First-principles data

Crystal; Space group; Case; Functional; Lattice strain perpendicular to the (0001) planes [%]
delafossite CuAlO2; R-3m; under biaxial strain of -1.6% in the (0001) plane; PBEsol; 0.515
Nb-Mo-Al compound Nb3Mo3Al2; R32; under biaxial strain of +1% in the (0001) plane; PBEsol; -0.951
Nb6CN2; P-3m1; under biaxial strain of -1% in the (0001) plane; r²SCAN; 0.842
Fe-Co-Ni compound Fe2Co7Ni; P3m1; under biaxial strain of +4.5% in the (0001) plane; PBE; -3.003
corundum-type In2O3; -; under biaxial strain of -2.4% in the (0001) plane; PBEsol; 2.702
WMoS4 (tungsten molybdenum sulfide); P-6m2; under biaxial strain of +2% in the (0001) plane; PBE+D3(BJ); -0.648
In3GaSe3S; P3m1; under biaxial strain of +1.5% in the (0001) plane; PBE+D3(BJ); -0.943
Mg-Ti compound Mg7Ti; P-6m2; under biaxial strain of -0.75% in the (0001) plane; PBE; 0.310